DFT results

Calculations on Ag4Pb [#166] with DFT-r2SCAN yield a V/N of 20.1 Å³/atom.

With DFT-r2SCAN, we obtain for Y4ZnPdAu2Al8 [#8] a V/N of 19.1 Å³/atom.

Calculations on Ga4AlAsP4 [Imm2] with DFT-r2SCAN yield a V/N of 20.8 Å³/atom.

With DFT-r2SCAN, we obtain for Sr2ZrSnO6 [Fm-3m] a V/N of 13.8 Å³/atom.